At the r2SCAN+rVV10 level, SrSn4Se6 [P1] shows a shear modulus μ of 12.6 GPa, a Young's modulus E of 32.2 GPa, a Poisson's ratio (μ) of 0.27, a ρ of 5.28 g cm⁻³, an inverse volume compressibility of 22.1 GPa and a universal elastic anisotropy index of 2.4.